HfO2 (space group Pca21), Re on Hf's site | r²SCAN | Bader charge on Re for defect charge state q = -5: 0.40 e
cubic BAs (space group F-43m, cubic), Re_B | r²SCAN | Bader charge on Re for defect charge state q = 0: 0.17 e